| Formula | Space group | Case | Method | Remark | Result |
|---|---|---|---|---|---|
| adatom of nitrogen on the Al₃Ta(110) surface terminated by aluminum atoms | - | N areal density 1.4 nm⁻², minimum-energy site | rev-vdW-DF2 | - | maximum host-atom displacement Δr_max 0.23 angstrom; host deformation energy 0.44 eV |
| GeSi3 | P-4m2 | I on Ge's site, an ordered alloy | r2SCAN with HSE06 band edges | this method missed its lab check | lowest stable charge state q 0.00 e |
| BHCl₂(ads) on Rh(111) | - | - | detailed balance with unit sticking on rev-vdW-DF2 | this method missed its lab check on binding energies | lg(k_des/s⁻¹) at T = 200 °C -1.8; lg(k_des/s⁻¹) at T = 300 °C 1.4; lg(k_des/s⁻¹) at T = 400 °C 3.6 |
| Ru(0001)-p(2×2)-O (θ = 1/4, hcp sites) | - | C atom (bonded to O and 2 C, and to Ru of the surface) of intact adsorbed hexafluoroacetylacetone (enol), surface concentration Γ = 0.99 nm⁻² | r2SCAN ΔSCF on r2SCAN+rVV10 geometries | its lab check passed, but had no case like this | Fermi-referenced C 1s XPS binding energy calibrated to a single measured peak 285.39 eV |